| formula | symmetry | system | functional | remark | result |
|---|---|---|---|---|---|
| amorphous indium gallium zinc oxide with an atomic ratio of In:Ga:Zn = 2:1:1 | - | In atom (bonded to 5 O and 1 H; to 5 O without the defect; 1.96 Å from the defect) at an O vacancy holding one H (charge +1; as H on metal; the missing O was bonded to 3 In and 1 Ga; nearest metals In at 2.0 Å, Ga at 2.0 Å, In at 2.7 Å, In at 3.3 Å and Ga at 3.6 Å) | LAK on r2SCAN geometries | such values missed their lab check, which had only other elements; a learned potential made the glass | ¹¹⁵In C_Q -214 MHz |
| lithium tantalate (LiTaO3) | R3c, #161 | LiNbO3 prototype, [10-11] tensile loading, all other stresses zero | DFT-r2SCAN | on a k-mesh that may miss the band edges; past the first instability in r2SCAN | theoretical E_gap (tensile strain = 15%) 4.12 eV; theoretical E_gap (tensile strain = 17.5%) 4.20 eV; theoretical E_gap (tensile strain = 18.9%) 4.28 eV; theoretical E_gap (tensile strain = 20%) 4.36 eV; theoretical E_gap (tensile strain = 21.2%) 4.47 eV; theoretical E_gap (tensile strain = 22.5%) 4.57 eV |
| Ge at the Σ13 (431)[-111] symmetric tilt grain boundary in bcc Mo | - | solute concentration at the boundary of 1 atom/1.01 nm² | DFT-PBEsol | the same calculation in r2SCAN missed its lab check | minimum segregation energy over all sites, relative to a substitutional site in bulk Mo (negative if bound) -0.64 eV |
| transformation of surface-bound Mo(NH)Br into surface-bound Mo(HBr)N on the Mo/N-terminated (001) facet of β-phase Mo2N | - | - | harmonic transition-state theory on RPBE//rev-vdW-DF2 | a lower path, on which other bonds change too, may exist; only an estimate, as no saddle converged | log10 of the forward rate coefficient in s⁻¹ at 200 °C -10.9; log10 of the forward rate coefficient in s⁻¹ at 300 °C -6.6; log10 of the forward rate coefficient in s⁻¹ at 400 °C -3.5; log10(k_rev/s⁻¹) at 300 °C 12.4 |
| B-niobium pentoxide | C2/c, #15 | scandium dopant on a niobium site | DFT-HSE06 | a charge may not be stable | ZPL energy for electron capture by the -1 charge state 2.99 eV; E_rel (e⁻ capture at q = -1) 1.63 eV; mean phonon energy ħω for electron capture at q = -1 53 meV; lower limit on the Huang–Rhys factor for electron capture by a center of charge -1 30.8; classical nonradiative multiphonon (NMP) barrier for electron capture in charge state -1 0.28 eV; Eem (radiative e⁻ capture, initial charge -1) 1.35 eV |
| CH3CH2CH3 adsorbed on C54-TiSi2(111) with Si termination | - | - | r2SCAN+rVV10//rev-vdW-DF2 | the same calculation in rev-vdW-DF2 missed its lab check on binding energies | Gibbs adsorption energy within the harmonic approximation at 200 °C and 10 Pa 0.77 eV; Gibbs adsorption energy within the harmonic approximation at 300 °C and 10 Pa 0.98 eV; Gibbs adsorption energy within the harmonic approximation at 400 °C and 10 Pa 1.18 eV |
| Zr(NMe2)4 adsorbed on amorphous Si3N4 with 4.3 NH2 and 4.3 NH per nm² | - | not dissociated, surface concentration 0.86E14 cm-2 | r2SCAN+rVV10 | partly dissociated, with a bond stretched by over 18%; one small patch, and a learned potential made the glass; the surface is metastable, as it has a lower form; a bond of the surface opens | shortest Zr_ads–N_surf bond distance 2.40 angstrom; shortest N_ads–Si_surf bond distance 1.82 angstrom; largest change in Zr-N bond length on adsorption 0.388 angstrom; largest change in C-N bond length on adsorption 0.040 angstrom; largest change in C-H bond length on adsorption -0.012 angstrom |
| SnO2 (tetragonal, P42/mnm) with 4.17% P occupancy of the Sn site (1.1×10²¹ cm⁻³) | - | periodically repeated neutral dopants, lattice constants fixed at the undoped r2SCAN values, no SOC | TASK on r2SCAN geometries | the same calculation in HSE06 missed its lab check | theoretical Δ(EC − EV) of the pristine host with the same density n of jellium-compensated electrons -0.021 eV; upward shift of the absorption onset energy (pristine host, same electron density, uniform neutralising background) 1.390 eV; m*_opt (undoped host + jellium, same electron concentration) 0.412 m_0; unscreened plasma frequency of the undoped host with the same number of electrons in a jellium background 1.96 eV |